{"formula": "Sc4C3(100) slab", "sg": "I-43d, cubic", "xc": "r2SCAN meta-GGA", "remark": "may be polar", "surface energy σ [J/m2]": 2.13}